Task: estimate the LAK on r2SCAN geometries result for a Ga atom (neighbours O at 1.87, 1.95, 2.00 and 2.02 Å; H at 1.69 Å; nearest metal Ga at 2.99 Å; 1.69 Å from the defect) at an O vacancy holding two H (charge 0; as two H on metals; the missing O was bonded to 2 Ga and 1 Zn; nearest metals Ga at 1.7 Å, Ga at 1.9 Å, Zn at 2.0 Å, Ga at 3.0 Å and Ga at 3.2 Å) in amorphous Ga-Zn-O with Ga:Zn = 5:1 (remark: such values missed their lab check; a learned potential made the glass).
Answer: ⁷¹Ga quadrupolar coupling constant C_Q 17.8 MHz and quadrupolar asymmetry parameter ηQ 0.72

Q: What does r2SCAN meta-GGA give for a Ga atom (neighbours O at 1.87, 1.88 and 1.90 Å; H at 1.59 Å; nearest metal In at 2.97 Å; 1.54 Å from the defect) at an O vacancy holding one H (charge -1; as H on metal; the missing O was bonded to 3 Ga; nearest metals Ga at 1.5 Å, Ga at 2.1 Å, Ga at 2.4 Å, Ga at 3.7 Å and Ga at 3.8 Å) in amorphous oxide with a metal composition of In:Ga:Zn = 1:4:1 (remark: such values missed their lab check; a learned potential made the glass; metals trap two of the electrons, and in HSE06 such forms are almost never as stable as charge +1)?
A: The ⁷¹Ga quadrupolar coupling constant C_Q is 26.6 MHz and the quadrupolar asymmetry parameter ηQ is 0.89.

Task: estimate the HSE06 on r2SCAN geometries result for a Ga atom (bonded to 5 O; 3.84 Å from the defect) at interstitial H (charge -1; as H on metal; nearest metals Ga at 1.6 Å, Zn at 2.1 Å, Ga at 2.3 Å, Ga at 2.9 Å and Ga at 3.1 Å) in amorphous Ga-Zn-O with Ga:Zn = 2:1 (remark: such values missed their lab check; a learned potential made the glass; usually not the lowest form at this charge; includes a lasting rearrangement of the glass; the sign means little, as η is near 1).
Answer: ⁷¹Ga quadrupolar coupling constant C_Q 19.9 MHz

Task: estimate the HSE06 on r2SCAN geometries result for a Ga atom (bonded to 4 O; to 5 O without the defect; 2.13 Å from the defect) at an O vacancy (charge +2; the missing O was bonded to 3 Ga; nearest metals Ga at 2.1 Å, Ga at 2.3 Å, Ga at 2.7 Å, Ga at 2.7 Å and Ga at 3.8 Å) in amorphous In-Ga-O with In:Ga = 1:5 (remark: such values missed their lab check; a learned potential made the glass).
Answer: ⁷¹Ga quadrupolar coupling constant C_Q -19.9 MHz